First-principles data

According to HSE06 hybrid DFT, tetragonal PdFeNb2 (110) in P4/mmm, #123 (6.0 Å film) (remark: doubtful: it includes the strain energy of another functional's geometry) has a surface energy of 2.19 J/m2.
According to MACE-MPA-0 (machine-learned potential), tetragonal Al5AgNi4 in P4/mmm, #123 has a lowest optical phonon at the zone centre (negative if imaginary) of 46.69 cm⁻¹.
At the GGA-PBEsol level, hexagonal AlPt3Y2 in P6_3/mmc, #194 shows a bulk modulus of 157 GPa.
According to HISS, tetragonal RuSrPF (100) in P4/nmm, #129 (6.0 Å film) has a density of states within about 0.2 eV of the Fermi level of 0.196 states/eV per atom.
At the optB88-vdW level, a copper atom occupying a platinum lattice site (Cu(Pt)) in orthorhombic Ga2PtIrLa in Cmme, #67 (1 in 6) (remark: doubtful: it includes the strain energy of another functional's geometry) shows a substitution energy of 1.50 eV.
According to PET-OMat-S (machine-learned potential), a neutral selenium-on-tellurium antisite (Se(Te)) (site 1 of 4) in trigonal VMo2Se2Te4 in P3m1, #156 (36-atom cell, from the pure elements) (remark: doubtful: it includes the strain energy of another functional's geometry) has a formation energy of -0.63 eV.
At the HSE06 hybrid DFT level, As substituting for Al in Pt3Al in P4/mbm (1 in 8) shows a density of states within about 0.4 eV of the Fermi level of 0.375 states/eV per atom.
At the vdW-DF-cx level, a neutral hydrogen interstitial defect (H(i)) in tetragonal Ga3ZnIr4Ca2 in P-4m2, #115 (40-atom cell) shows a density of states within about 0.4 eV of the Fermi level of 0.383 states/eV per atom.